We ran PBEsol ΔSCF on HSE06 geometries on the mean line of the regular Ge atoms inside the amorphous GeO2 in a stack of nitrided GeO2 on Ge(001) (remark: one small model of the interface; includes this model's interface dipole) and found that its difference of the Ge 2p binding energy from that of gaseous GeH4 (the solid's counted from the valence band maximum of Ge, and the gas's from the vacuum level) is -5.12 eV.